## BaPt3 (space group R-3m), (10-10) surface, 3.9 Å film
HSE06 results
density of states within about 0.2 eV of the Fermi level: 0.455 states/eV per atom

## tetragonal Sc2Ba3O7 (space group No. 139)
r2SCAN results
lattice constant a: 4.172 Å
lattice constant c: 21.67 Å

## rhombohedral Zn2Cu2PdTi2(10-11) slab (space group No. 166), 7.2 Å thin film
PBEsol results
surface energy: 2.2 J/m2

## chalcopyrite CdSiAs2
PBEsol results
formation energy: -0.1 eV/atom
experiment: formation enthalpy = -74.5 kJ/mol

## trigonal Sn2ZrS6 (space group No. 162)
r2SCAN+D3(BJ) results
calculated widest gap near the Fermi level: 0.853 eV
calculated gap between filled and empty levels: 0.853 eV

## Nb5Sn (space group Cmmm), (100) surface, 6.9 Å film
PBEsol results
surface energy: 2.2 J/m2

## hexagonal SnCu2Zr (space group No. 194)
HSE06 results
density of states within about 0.2 eV of the Fermi level: 0.156 states/eV per atom

## orthorhombic BiVO3(100) slab (space group No. 62), 8.4 Å thin film
HSE12 results
remark: doubtful: this k-mesh is coarse for a metal
electron affinity: 3.0 eV

## tetragonal CuFrF3 (space group No. 140), Ga dopant on a Cu site (Ga_Cu), 1-in-6 replacement
r2SCAN results
onset of strong absorption (10 per μm): 0.334 eV
reflectance at 589 nm: 0.615 %
refractive index at 589 nm: 1.167
extinction coefficient at 589 nm: 0.032
refractive index at 193 nm: 1.783
extinction coefficient at 193 nm: 0.152

## hexagonal Ga3Ir2Ti3 (space group No. 189), neutral Ti-on-Ga antisite (Ti_Ga), 24-atom supercell, referenced to the pure elements
HSE06 results
remark: doubtful: it includes the strain energy of another functional's geometry
formation energy: 1.2 eV

## tetragonal Zr3GeO8 (space group No. 121), Ga dopant on a Zr site (Ga_Zr) (4-fold site), 1-in-12 replacement
AM05+U results
remark: doubtful
net spin moment of the cell: 0.885 μB
largest spin moment on one atom: 0.075 μB

## trigonal Al5Ag3 (space group No. 156), Zn dopant on an Al site (Zn_Al) (site 6 of 10), dopant: Zn, 3.33%
r2SCAN+D3(BJ)-ATM results
remark: doubtful: differences from other cells or methods may come from unequal k-meshes, smearings or other settings
density of states within about 0.4 eV of the Fermi level: 0.333 states/eV per atom

## monoclinic Ti3Pb2SrO9 (space group No. 6), neutral O vacancy (V_O) (site 6 of 9), 30-atom supercell, referenced to the pure elements
MS-B86bl results
remark: doubtful: it includes the strain energy of another functional's geometry
formation energy: 4.7 eV

## Hf3Pt2NiAl3 (space group P-62m), (10-10) surface, 6.1 Å film
LDA results
work function: 3.8 eV

## rhombohedral Pb2STe(11-20) slab (space group No. 160), 12.8 Å thin film
MS0 results
electron affinity: 3.5 eV

## orthorhombic CdCu2Nd2 (space group No. 65)
LDA results
magnetic moment: 1.5 μB/atom